Calculations on CuAu-ordered GaAlN2 (P-4m2) (+1% biaxial strain in the (001) plane, other dimensions held) with r²SCAN+rVV10 yield an energy relative to the unstrained cell of 2.946 meV/atom and a mean in-plane stress, positive in tension of 4.416 GPa.